Computed values

Ca$_4$SnSe$_5$ (space group #12), free carriers (electrons) | HSE06+SOC | Seebeck coefficient α for a doping density of 1e+18/cm³ at 600 K: -587 μV/K | Seebeck coefficient α for a doping density of 1e+19/cm³ at 600 K: -390 μV/K | Seebeck coefficient α for a doping density of 1e+20/cm³ at 600 K: -202 μV/K | Seebeck coefficient α for a doping density of 1e+21/cm³ at 600 K: -72 μV/K